Task: estimate the r²SCAN result for Ti2CoZn2 (No. 139).
Answer: states at the Fermi level 0.61 per eV per atom

Q: What does r²SCAN give for RhPt3Sb4 (P2/m)?
A: The states at the Fermi level is 0.41 per eV per atom.

Q: What does r2SCAN+rVV10 give for TaNiSe2 (No. 14)?
A: The states at the Fermi level is 0.26 per eV per atom.

Task: estimate the r²SCAN result for Ti5Ta5P6 (Amm2).
Answer: states at the Fermi level 0.58 per eV per atom